| Crystal | Symmetry | System | Method | Result |
|---|---|---|---|---|
| rhombohedral TlGdTe2 | R-3m | - | r2SCAN+rVV10 and PBEsol | static dielectric constant 22.0 |
| Ba5V3O12Cl apatite | - | absolute temperature 300 K | DFT (r2SCAN) | lattice thermal conductivity (a) 1.1 W/(m K); lattice thermal conductivity (b) 1.1 W/(m K); lattice thermal conductivity (c) 1.4 W/(m K) |